First-principles data

Sr₂YBiO₂Te₃ (Cm) by hybrid DFT (HSE06) → computed smallest direct gap 2.581 eV